Calculated properties

[r2SCAN+rVV10] trigonal Cl₆InNiRb (P312), (112̄0) surface, t_film = 6.3 Å (remark: doubtful: it includes the strain energy of another functional's geometry): E_surf = 0.27 J m-2
[SevenNet-l3i5 (machine-learned potential)] orthorhombic AgBrCl₅Cs₂Cu (Fmm2): average volume per atom = 30.3 A^3/atom
[MS-PBEl] rhombohedral As₂STe₂ (R3̄m), isolated sheet, 1-layer slab: ionization potential (IP) = 4.84 eV
[DFT (LDA)] orthorhombic AuInSnZr (Pmmm): density of states within about 0.4 eV of the Fermi energy = 0.429 states/eV per atom